Calculated properties

With B3LYP-D4/C-PCM, we obtain for the intermediate in the aqueous cleavage of the Si-O bond of Si(CH3)2(OH)-OSi(OH)3 (a cluster model of a low-k organosilicate) by F⁻ (3 further explicit waters, etchant at 1 mol/L, associative path; at this point: adduct) a Si-O distance (bond to the leaving group) of 1.678 Å, a Si-F distance (new bond) of 1.848 Å and an angle between the new bond and the bond to the leaving group of 87 degrees.

Calculations on the second transition state in the aqueous cleavage of the Si-O bond of Si(OH)2-O in the ring Si(OH)2O(SiH2O)3 (a cluster model of SiO2) by HF (3 further explicit waters, etchant at 1 mol/L, associative path; at this point: H transfer) with B3LYP-D4/C-PCM yield a Si-O distance (bond to the leaving group) of 1.681 Å and a magnitude of the imaginary frequency of 433 cm-1.

With B3LYP-D4/C-PCM, we obtain for the SiO2 model cluster Si(OH)2F-OSi(OH)3 at the second transition state of its silicon–oxygen bond scission by HF in aqueous medium (no further explicit waters, etchant at 1 mol/L, associative path; at this point: Si-O breaks and H transfer) a Si-O distance (bond to the leaving group) of 1.908 Å and a magnitude of the imaginary frequency of 1342 cm-1.

Calculations on the first intermediate in the aqueous cleavage of the Si-O bond of Si(C(CH3)3)(OH)2-OSiH3 (a cluster model of a low-k film or a silane's monolayer) by HF with H3O⁺ (3 further explicit waters, etchant at 1 mol/L, its parts already together, associative path; at this point: adduct) with B3LYP-D4/C-PCM yield a Si-O distance (bond to the leaving group) of 1.658 Å, a Si-F distance (new bond) of 1.714 Å and an angle between the new bond and the bond to the leaving group of 93 degrees.

Calculations on the first transition state in the aqueous cleavage of the Si-O bond of Si(OH)3-OPO(OH)2 (a cluster model of phosphosilicate glass) by HO2⁻ (keeping its O-O bond) (3 further explicit waters, etchant at 1 mol/L, associative path; at this point: Si-O forms and 2 H transfers) with B3LYP-D4/C-PCM yield a Si-O distance (bond to the leaving group) of 1.687 Å, a magnitude of the imaginary frequency of 211 cm-1, a Si-O distance (forming bond) of 1.913 Å and an angle between the forming bond and the bond to the leaving group of 91 degrees.

Calculations on the second intermediate in the aqueous cleavage of the Si-O bond of Si(CH3)F2-OSiH3 (a cluster model of a low-k organosilicate) by HF (3 further explicit waters, etchant at 1 mol/L, associative path; at this point: adduct) with B3LYP-D4/C-PCM yield a Si-O distance (bond to the leaving group) of 1.976 Å.

Calculations on the first transition state in the aqueous cleavage of the Si-O bond of Si(OH)3-OB(OH)2 (a cluster model of borosilicate glass) by HF with HCl (3 further explicit waters, etchant at 1 mol/L, its parts already together, associative path; at this point: Si-F forms and H transfer) with B3LYP-D4/C-PCM yield a Si-O distance (bond to the leaving group) of 1.635 Å, a magnitude of the imaginary frequency of 192 cm-1, a Si-F distance (forming bond) of 2.095 Å and an angle between the forming bond and the bond to the leaving group of 83 degrees.